According to HSE06, hcp Li [No. 194] has a K0 of 13 GPa. Experiment gives Li (bcc, Im-3m) a bulk modulus of 11.8 GPa.

According to r2SCAN, antiperovskite Co3CuN has a K0 of 213 GPa.

According to LDA, simple cubic Sb has a K0 of 65 GPa. Experiment gives Sb (R-3m) a bulk modulus of 38.3 GPa (measurement temperature between 1 and 300 K).

According to MACE-MPA-0 (machine-learned potential), FeCu [No. 123] has a K0 of 149 GPa.

At the MACE-MPA-0 (machine-learned potential) level, MgPtSi [Pnma] shows a K0 of 118 GPa.

At the PET-OMat-S (machine-learned potential) level, Hf2N2Se [P63/mmc] shows a K0 of 163 GPa.

According to PET-OMat-S (machine-learned potential), Mo2Ru3Ni3 [No. 187] has a K0 of 252 GPa.

At the MACE-MPA-0 (machine-learned potential) level, MgLaZn2In [C2] shows a K0 of 58 GPa.